a mean-field microkinetic model on r2SCAN+rVV10//rev-vdW-DF2 (worse than guessing on published processes) run on Ru growth on Ru(10-11) by thermal ALD with alternating pulses of (p-cymene)Ru(1,3-CHD) and N2H4, doses: 10 Pa for 2 s then 100 Pa for 10 s, with 5 s purges, chd: 1,3-cyclohexadiene, cymene: p-cymene (remark: this model missed its lab check; the model has no sink for the precursor's carbon, so any that stays limits growth; self-limited growth) finished: net Ru growth per cycle (400 °C) = 0.98 atoms/nm²